{"compound": "VNi3B5", "space_group": "Cmcm", "method": "r²SCAN", "crystal density [g/cm3]": 6.59, "energy relative to competing phases [meV atom⁻¹]": 2, "cohesive energy [eV/atom]": 5.93, "DOS at EF [per eV per atom]": 0.40}
{"compound": "ordered Na0.5Li0.5InSn", "space_group": "P-4m2", "method": "r²SCAN", "crystal density [g/cm3]": 5.12, "cohesive energy [eV/atom]": 2.59, "DOS at EF [per eV per atom]": 0.031}
{"compound": "SbAs3TeS5", "space_group": "P21", "method": "r2SCAN+D4", "crystal density [g/cm3]": 4.02}
{"compound": "nickel monoboride", "space_group": "I4/mmm", "method": "r²SCAN", "crystal density [g/cm3]": 5.34, "energy relative to competing phases [meV atom⁻¹]": 362, "cohesive energy [eV/atom]": 5.31, "DOS at EF [per eV per atom]": 0.18, "experimental value": "NiB (CrB type, Cmcm): density = 7.13 g/cm³"}
{"compound": "Rb2ScSbSe4", "space_group": "P2/m", "method": "r2SCAN+rVV10", "crystal density [g/cm3]": 4.71, "energy relative to competing phases [meV atom⁻¹]": 21, "cohesive energy [eV/atom]": 3.76}
{"compound": "CeMgPt", "space_group": "P-62m", "method": "PBE", "crystal density [g/cm3]": 8.88, "energy relative to competing phases [meV atom⁻¹]": -56, "cohesive energy [eV/atom]": 4.63, "DOS at EF [per eV per atom]": 2.04}
{"compound": "SrIr2Cu3", "space_group": "Cmmm", "method": "r²SCAN", "crystal density [g/cm3]": 11.19, "cohesive energy [eV/atom]": 4.76, "DOS at EF [per eV per atom]": 0.44}
{"compound": "ThIrAl", "space_group": "Pnma", "method": "PBE", "crystal density [g/cm3]": 12.01, "energy relative to competing phases [meV atom⁻¹]": 18, "cohesive energy [eV/atom]": 6.62, "DOS at EF [per eV per atom]": 0.58}
{"compound": "CaPdCl4", "space_group": "P-421m", "method": "r2SCAN+rVV10", "crystal density [g/cm3]": 3.13, "cohesive energy [eV/atom]": 3.66}
{"compound": "AsSeS", "space_group": "Fdd2", "method": "r²SCAN", "crystal density [g/cm3]": 3.73, "energy relative to competing phases [meV atom⁻¹]": 42, "cohesive energy [eV/atom]": 2.87}
{"compound": "(AsCl3)(AsOCl3)", "space_group": "Cm", "method": "r2SCAN+rVV10", "crystal density [g/cm3]": 2.32, "energy relative to competing phases [meV atom⁻¹]": 40, "cohesive energy [eV/atom]": 2.70}
{"compound": "ZnCo2O3", "space_group": "Cc", "method": "PBE+U", "crystal density [g/cm3]": 5.19}
{"compound": "Sr2MnWO6", "space_group": "P21/c", "method": "r²SCAN", "crystal density [g/cm3]": 6.58, "energy relative to competing phases [meV atom⁻¹]": -39, "cohesive energy [eV/atom]": 5.97, "experimental value": "Sr2MnWO6 (cubic, (NH4)3FeF6 type, Fm-3m): density = 6.59 g/cm³ (calculated from lattice constant)"}
{"compound": "LiGdS2", "space_group": "I41/amd", "method": "r²SCAN", "crystal density [g/cm3]": 4.47, "energy relative to competing phases [meV atom⁻¹]": -29, "cohesive energy [eV/atom]": 4.95}
{"compound": "KSrTiNbO6", "space_group": "R3m", "method": "r²SCAN", "crystal density [g/cm3]": 4.84, "energy relative to competing phases [meV atom⁻¹]": 16, "cohesive energy [eV/atom]": 6.18}
{"compound": "RbLi2YF6", "space_group": "Pmc21", "method": "r²SCAN", "crystal density [g/cm3]": 3.75, "cohesive energy [eV/atom]": 4.95}